ordered Hf0.25Zr0.75Ga (space group Cm) by HSE06 → volume 19.1 Å³ per atom
ordered Pd3In1.5Ga0.5Ti (space group Cmmm) by r2SCAN (remark: without LO-TO splitting) → top optical phonon 263 cm⁻¹